## m-zirconium(IV) oxide, magnesium atom occupying a zirconium lattice site next to a titanium atom occupying a zirconium lattice site, charge -1, spin 1/2, about C1 symmetry, nucleus: Zr with 7 O at 2.06 to 2.26 Å, 2.26 Å from the atom with the most spin
PBEsol on HSE06 geometries results
remark: this charge is never the stable one
CQ(⁹¹Zr): -29.5 MHz
Voronoi atomic spin population ρ: -0.011 electrons